crystal & space group & case & functional & remark & result \\
\hline
MoSeTe & Pm & Cl substituting for Se (site 1 of 4), 1 in 8 & r2SCAN+D3(BJ) & - & D(E) averaged from about 0.4 eV below to about 0.4 eV above E_F 0.288 states/eV per atom \\
trigonal WVS2Te2 & No. 156 & Br_Te defect (next to 3 V), 1 in 8 & LDA & doubtful & D(E) averaged from about 0.4 eV below to about 0.4 eV above E_F 0.381 states/eV per atom; spin polarization near E_F -7.71 % \\
orthorhombic Ag6InSn & No. 25 & - & revPBE & - & D(E) averaged from about 0.4 eV below to about 0.4 eV above E_F 0.299 states/eV per atom \\
tetragonal Sr2TiRuO6 & No. 87 & F_O defect (6-fold site), 8.33% F & GGA-PBEsol & - & D(E) averaged from about 0.4 eV below to about 0.4 eV above E_F 0.310 states/eV per atom; spin polarization near E_F -47.95 %; M_tot per cell 2.947 μ_B; maximum atom-resolved spin moment 1.191 μ_B \\
HfNbO4 & I41/a & - & WC & doubtful & D(E) averaged from about 0.4 eV below to about 0.4 eV above E_F 0.620 states/eV per atom \\
ReFeAs & P-62m & Ge substituting for As (3-fold site), 1 in 9 & GGA-PBE & - & D(E) averaged from about 0.4 eV below to about 0.4 eV above E_F 0.829 states/eV per atom; spin polarization near E_F 1.88 %; M_tot per cell 0.819 μ_B; maximum atom-resolved spin moment 0.121 μ_B \\
GeSb2Te4 & R-3m & - & LDA & - & D(E) averaged from about 0.4 eV below to about 0.4 eV above E_F 0.460 states/eV per atom \\
Si3GeC4 & Pm-3m & - & GFN1-xTB (tight binding) & - & D(E) averaged from about 0.4 eV below to about 0.4 eV above E_F 0.093 states/eV per atom; G_Hill 179.0 GPa; VRH-averaged elastic modulus E 420.2 GPa; E_mix (ref. GeC and SiC, both Fm-3m) -28.01 meV/atom \\